Simulation summary

Crystal; Case; Method; Remark; Result
C2H6* -> C2H5* + H* on PtSi(011) with Si termination, in the b < a < c setting; -; RPBE//rev-vdW-DF2; -; energy of the transition state relative to the gas-phase reactant 1.53 eV
reaction Ru(PhEt)(chd)* → Ru(cyclo[C(CHCH3)CHCHCHCHCH])(chd)* + H* on Ru(0001) precovered with 5.0 H per nm²; 1.59 nm² cell, PhEt: ethylbenzene, chd: 1,3-cyclohexadiene; rev-vdW-DF2; "this method missed its lab check on clean surfaces' barriers; the search may have missed a lower arrangement of the layer; any barrier to entering the layer is left out"; energy of the transition state relative to the gas-phase reactant -1.55 eV
decomposition of surface-bound (CH3)2NNH2 to surface-bound CH3N(CH2)NH2 and H on Mo(110) with 1.8 coadsorbed CH2CHCHCH2 per nm²; surface cell area 1.12 nm²; rev-vdW-DF2; "this method missed its lab check on clean surfaces' barriers; any barrier to entering the layer is left out"; energy of the transition state relative to the gas-phase reactant -1.02 eV
dissociation of adsorbed AlBr into adsorbed Al and Br on the Al-terminated Al3Ta(110) surface; -; RPBE//rev-vdW-DF2; the saddle is mainly another motion than the bond's breaking; energy of the transition state relative to the gas-phase reactant -1.13 eV
the reaction CH3CH(CH3)CH3* → CH3C(CH3)CH3* + H* on Al-terminated RuAl(100); -; RPBE//rev-vdW-DF2; -; energy of the transition state relative to the gas-phase reactant 2.11 eV
decomposition of adsorbed SiI3N(C(CH3)(NCH3))(CH3) to adsorbed SiI2N(C(CH3)(NCH3))(CH3) and adsorbed I over the Ru/Si-terminated (110) surface of RuSi in the CsCl structure; -; optB88-vdW//rev-vdW-DF2; the same calculation in rev-vdW-DF2 missed its lab check; energy of the transition state relative to the gas-phase reactant -1.12 eV
splitting of surface-bound C2H2 into 2 surface-bound CH fragments on rhodium(111) with a pre-existing oxygen coverage of 11.9 atoms per nm²; surface cell area 1.01 nm²; RPBE//rev-vdW-DF2; "the layer rearranges into a higher form than its reference, and a lower one may exist; any barrier to entering the layer is left out"; energy of the transition state relative to the gas-phase reactant 0.92 eV
SiBr2Cl2(a) → SiBr2Cl(a) + Cl(a) on the Si-terminated (112) face of the tetragonal polymorph of MoSi2; -; RPBE//rev-vdW-DF2; -; energy of the transition state relative to the gas-phase reactant 1.07 eV
the reaction SiCl3CH3* → CH3* + SiCl3* on Si-terminated Mo3Si(110); -; RPBE//rev-vdW-DF2; "only an estimate, as no saddle converged; further bonds break past the saddle"; energy of the transition state relative to the gas-phase reactant 2.24 eV
acetylacetonate ligand transfer to the Al/Sc-terminated Al3Sc(111) surface (AlH2(acac)* → AlH2* + acac*); acac: acetylacetonate; RPBE//rev-vdW-DF2; -; energy of the transition state relative to the gas-phase reactant 0.40 eV
SiF2(a) → SiF(a) + F(a) on Si-terminated C54-TiSi2(111) with 17.6 atoms/nm² of predeposited Si; surface cell area 1.36 nm²; r2SCAN+rVV10//rev-vdW-DF2; "the same calculation in rev-vdW-DF2 missed its lab check on clean surfaces' barriers; the layer has a lower arrangement that the search missed; the barrier may be far too high, as the path may not begin at the reactant's lowest pose; the surface itself rearranges; the layer rearranges into a lower form than its reference; the search may have missed a lower arrangement of the layer"; "energy of the transition state relative to the gas-phase reactant -1.30 eV; energy of the transition state less that on the clean surface, both relative to the gas -0.31 eV"
SiH3OC(CH3)(CHC(CH3)(O))(a) → SiH2OC(CH3)(CHC(CH3)(O))(a) + H(a) on CoSi2 (111) with Si termination; -; optB88-vdW//rev-vdW-DF2; "the same calculation in rev-vdW-DF2 missed its lab check; the saddle is mainly another motion than the bond's breaking"; energy of the transition state relative to the gas-phase reactant -0.93 eV